aqueous Si(OH)3-OSiH3 + HF reaction (Si–O cleavage, SiO2 cluster model), 1 M etchant, 3 more waters treated explicitly, associative channel
functional: DLPNO-CCSD(T)/CBS//B3LYP-D4 plus ωB97M-V/SMD solvation
remark: this method missed its lab check; the change with temperature is unreliable
log10 of the Eyring rate per bond in s⁻¹ (80 °C, 1 mol/L of etchant): 1.3

amorphous SiO2 with 4.1 Si-CH3 per nm², C atom (in a molecule with no bond to the surface; bonded to 2 H and 2 C) of intact adsorbed (3-aminopropyl)triethoxysilane, coverage 0.69 per nm²
functional: r2SCAN ΔSCF on r2SCAN+rVV10 geometries
remark: not checked against measurements; one small patch, and a learned potential made the glass
core-level C 1s binding-energy shift (relative to C bonded to 2 H and 2 C in gaseous APTES): -0.95 eV
initial-state part of the C 1s shift (relative to C bonded to 2 H and 2 C in gaseous APTES): -0.11 eV
final-state (screening) part of the C 1s shift (relative to C bonded to 2 H and 2 C in gaseous APTES): -0.84 eV

Si–Si cleavage through NH3-assisted water attack on SiH2(SiH3)-SiH3 (a molecular model of silicon) in aqueous solution, 1 M etchant, 3 more waters treated explicitly, associative channel
functional: r2SCAN-D4/SMD//B3LYP-D4
remark: this method missed its lab check
Gibbs energy of the product complex relative to the separated reactants (25 °C): -40.4 kJ/mol

loss of one O atom from adsorbed WOCl to the surface, forming WCl* and O*, on Si-terminated WSi2(112) in the tetragonal phase
functional: harmonic transition-state theory on RPBE//rev-vdW-DF2
remark: the surface itself rearranges; a much lower path may exist
log10 of the backward rate constant in s⁻¹ (300 °C, per site at unit coverages): 1.2

reactant complex of the gas-phase abstraction Cu(acac)2 + CH3 → Cu(CH3C(O)CHC(CH2)O)(acac) + CH4, triplet; acac: acetylacetonate
functional: ωB97X-D3(BJ)
entropy at 298 K and 1 bar relative to the separated reactants: -116.0 J/(mol K)
Cu-C distance (additional bond between the two reactants): 2.53 Å
Cu-C Mayer bond order (additional bond between the two reactants): 0.18
total Hirshfeld charge on the first reactant's atoms: -0.02 e
net spin population on the first reactant's atoms: 1.14

cubic GaTa4Se8 (No. 216), r2SCAN-optimized geometry
functional: r2SCAN + Boltzmann transport with a constant mean free path
remark: this method missed its lab check
apparent carrier density from the size of the mean Hall coefficient at 295 K: 0.557 ×10²² cm⁻³
Hall mobility at 295 K per nm of mean free path: 2.33 cm²/(V s)

the gas-phase reaction AlCl2(NEtMe) → AlCl2 + NEtMe
functional: a collision-limit estimate on CCSD(T)//PBE0-D3(BJ)
remark: not checked against measurements
log10 of an upper bound on the high-pressure rate constant in s⁻¹ (200 °C): -23.8
log10 of an upper bound on the high-pressure rate constant in s⁻¹ (300 °C): -16.3
log10 of an upper bound on the high-pressure rate constant in s⁻¹ (400 °C): -11.0

InGaZnO4 (amorphous), O atom (of a hydroxyl; neighbours Ga at 1.84 Å (which has 4 O), In at 2.12 Å (5 O); H at 1.042 Å; 1.04 Å from the defect) at interstitial H (charge +1; as a hydroxyl; nearest metals Ga at 2.3 Å, In at 2.7 Å, In at 2.8 Å, Ga at 2.8 Å and In at 3.0 Å)
functional: r2SCAN ΔSCF
remark: a learned potential made the glass; without the cell's charged background, about 0.2 eV higher per unit of positive charge
core-level O 1s binding-energy shift (relative to its element's mean in the defect-free film): 1.31 eV